Simulation summary

GGA-PBE run on MgZn₇O₈ [Pm, monoclinic], +1.6% uniaxial strain along [010] finished: hole effective mass mh* harmonically averaged over directions = 0.547 m0, energy difference ΔE with respect to the unstrained lattice = 1.165 meV atom⁻¹, uniaxial stress (tension positive) = 1.888 GPa
r²SCAN run on Sc₃InN₄ [Cmmm, orthorhombic], +2% uniaxial strain along [001] finished: hole effective mass mh* harmonically averaged over directions = 0.448 m0, energy difference ΔE with respect to the unstrained lattice = 5.133 meV atom⁻¹, uniaxial stress (tension positive) = 7.131 GPa
GGA-PBE run on LaYAl₂O₆ [R32, rhombohedral], +2% biaxial strain in the (0001) plane finished: hole effective mass mh* harmonically averaged over directions = 0.979 m0, energy difference ΔE with respect to the unstrained lattice = 11.03 meV atom⁻¹, mean in-plane normal stress in the tension-positive convention = 8.256 GPa
r²SCAN run on GaB₂As₃ [Imm2, orthorhombic], +1% biaxial strain in the (001) plane finished: hole effective mass mh* harmonically averaged over directions = 0.205 m0, energy difference ΔE with respect to the unstrained lattice = 2.267 meV atom⁻¹, mean in-plane normal stress in the tension-positive convention = 2.210 GPa